DFT results

crystal, symmetry, case, theory, remark, mean nearest-neighbor separation [Å], z_max − z_min of the slab's atomic positions [Å], shortest nearest-neighbor distance [Å]
InScSe3, No. 194, "(11-20) surface plane, 8.6 Å thick film", GGA-PBEsol, -, 2.574, 7.685, 2.427
SrAuBi, No. 194, "(11-20) surface plane, 4.9 Å thick film", GGA-PBE, -, 2.908, 3.097, 2.815
AgPAsI, No. 25, "(110) surface plane, 11.0 Å thick film", GGA-PBEsol, "doubtful: the cells may differ in a second way, such as a distortion that only some of them made, so their differences needn't come from the stated change", 2.475, 10.34, 2.187
Cu2InAlO4, P-3m1, "(10-10) surface, 13.3 Å film", r²SCAN, -, 1.886, 13.14, 1.817